Simulation summary

Formula	Space group	Theory	Directionally averaged hole effective mass (harmonic mean) [m_e]
rhombohedral ordered Mg0.4Cd0.2Zn0.4Se	R3m, rhombohedral	DFT-r2SCAN	0.463